Crystal  Symmetry  Theory  Shear modulus [GPa]  Modulus of elasticity [GPa]  Transverse contraction ratio  Density [g/cc]  Bulk modulus (K) [GPa]  A_U
Zr2TaAlB8  P6/mmm  r2SCAN  174  420  0.21  6.92  238  0.68
tetragonal YCoNiSi2  No. 119  r2SCAN  94.9  233  0.23  5.90  144  0.09
tetragonal Ba8Al  No. 139  r2SCAN  5.5  13.7  0.25  3.56  8.8  3.1
Y3TaB7  Cmcm  r2SCAN  140  330  0.17  6.44  168  0.11
orthorhombic Ca3Zn2In2  No. 65  r2SCAN  23.1  58.0  0.25  4.48  38.6  1.6
tetragonal Y5Rh4Ga  No. 123  r2SCAN  35.4  95.2  0.35  7.49  103  0.10
hexagonal Y6TiBi2  No. 189  r2SCAN+rVV10  32.9  82.4  0.25  6.27  55.0  0.40
trigonal CoAg3Al6  No. 156  r2SCAN  58.8  150  0.28  5.52  111  0.37
Mg3ZnSn2  Ibam  r2SCAN  15.9  43.0  0.35  4.58  46.2  1.1
triclinic SbPO2F6  No. 2  r2SCAN+rVV10  7.7  19.9  0.29  3.65  15.4  1.8
tetragonal Mn2FeInN  No. 123  r2SCAN  69.9  176  0.26  7.51  120  0.20
orthorhombic HoPd2Si  No. 62  r2SCAN  53.7  143  0.33  9.75  139  0.17
orthorhombic BaIn2Se4  No. 66  r2SCAN+rVV10  16.8  42.4  0.27  5.19  29.5  0.41
hexagonal Ti3Ir2Sn3  No. 189  r2SCAN  71.1  184  0.29  10.3  149  0.10
tetragonal AgCuGa2Se4  No. 82  r2SCAN  24.1  64.1  0.33  5.58  63.6  0.75
BaSi6N8  Imm2  r2SCAN  115  282  0.23  3.86  171  0.27
BaCuV2O7  Pnma  r2SCAN  35.1  92.4  0.31  4.45  80.7  1.8
tetragonal VPd5Au4  No. 123  r2SCAN  47.1  129  0.37  14.4  169  0.91
orthorhombic KMg(NH)(NH2)  No. 62  r2SCAN  13.3  32.5  0.23  1.86  17.6  1.7
tetragonal Ti2AgAu  No. 99  r2SCAN  62.1  163  0.31  9.89  142  1.5
tetragonal SrAu4Al8Si  No. 99  r2SCAN  48.9  127  0.30  7.04  103  0.21
orthorhombic C12H24Si3  No. 43  r2SCAN+rVV10  4.0  10.4  0.30  1.05  8.4  0.69
cubic TiMnRuAl  No. 216  r2SCAN  61.7  161  0.30  6.86  135  3.8
orthorhombic LaMg4Ag2  No. 65  r2SCAN  19.3  51.4  0.33  4.54  50.4  1.6